[GGA-PBEsol] FeCo2 (C2/m, no. 12): unit-cell edge length a = 8.152 Å, unit cell dimension b = 2.464 Å, c lattice constant = 7.082 Å, density = 8.994 g/cm^3, mean nearest-neighbor separation = 2.424 Å, cell angle beta (conventional cell) = 115.6 deg
[GGA-PBEsol] AlN, sheet, +0.8% uniaxial strain along a shortest lattice vector: strain energy per atom = 0.920 meV atom⁻¹, in-plane uniaxial stress (+ tensile, − compressive) = 0.889 N/m
[PET-MAD-S 1.6 (machine-learned potential)] Li2Ca2SbAs (Pmm2, no. 25), ε_[100] = -1.2%, uniaxial: volume = 23.2 Å^3/atom
[GW (G0W0@PBE)] SrO2 (strontium dioxide) (I4/mmm, no. 139): calculated lowest direct bandgap = 5.075 eV
[rev-vdW-DF2] InGa3Se3S (P3m1, no. 156), under biaxial strain of +2% in the (0001) plane: volume = 25.9 Å^3/atom
[PET-MAD-S 1.6 (machine-learned potential)] SICl (R-3, no. 148): volume = 37.2 Å^3/atom
[PBE+D3(BJ)] In3Te4 (R-3m, no. 166), under biaxial strain of +2.4% in the (0001) plane: volume = 30.8 Å^3/atom
[GGA-PBE] Sr2CrCoO6 (P4/mmm, no. 123) (remark: doubtful: it includes the strain energy of another functional's geometry): E_form = -2.25 eV/atom
[PBE+D3(BJ)] Ga5AlP4As2 (Cm, no. 8): orientationally averaged effective hole mass (harmonic average) = 0.193 m_e
[r²SCAN] ZrS2 (zirconium disulphide), two-dimensional crystal, uniaxial Δa/a0 = +4%, with a the shortest lattice vector: mean nearest-neighbor separation = 2.558 Å, thickness between the outermost atoms = 2.818 Å, shortest Zr–neighbor distance in the first coordination shell = 2.558 Å, longest Zr–X distance (X = first-shell neighbor) = 2.597 Å, transverse in-plane strain ε_trans = -0.792 %
[GGA-PBE] ZB indium monoarsenide, +1.5% strain along [111], no Poisson relaxation: lowest q = 0 optical phonon frequency ν_opt (minus sign if imaginary) = 195.9 1/cm
[PBE+U] Cs2Cr4O9 (P42/m): E_form = -1.96 eV/atom